crystal & space group & case & method & DOS near EF (about ±0.4 eV) [states/eV per atom] \\
\hline
IrMgO6Zn2 & R3 & neutral hydrogen interstitial, supercell of 40 atoms & MS-PBEl & 0.528 \\
MoV5 & P-3m1 & neutral vanadium antisite on the molybdenum site, supercell of 36 atoms & DFT (PBEsol) & 1.427 \\